DFT results

With HSE06, we obtain for Ga$_{2}$Al$_{10}$AsP$_{7}$Sb$_{4}$ (Cm, No. 8) (remark: doubtful: it includes the strain energy of another functional's geometry) an energy of mixing from GaAl5As4Sb2 and GaAl5P4Sb2 in the P3m1 structure of 2.589 meV/atom.